Simulation summary

compound	symmetry	case	theory	remark	result
intermetallic Fe3Co4	-	film, in (001) orientation,, approximately 10 Å thick, {100} in cubic notation, with nickel replacing the outermost cobalt	GGA-PBEsol	-	net moment 1.87 μB/atom
ordered Ga0.5Al0.5Se	-	freestanding sheet	r²SCAN	doubtful	electron affinity 3.34 eV
tetragonal PbTiO3	P4mm	H substituting for O (1-fold site), 1 in 18	OFR2	doubtful	net spin moment of the cell 0.333 μB; largest spin moment on one atom 0.211 μB
Sr2SnS3Se	Ama2	neutral vacant Se site, 28 atoms per supercell, pure elements as reference	optB88-vdW	-	defect formation energy 1.51 eV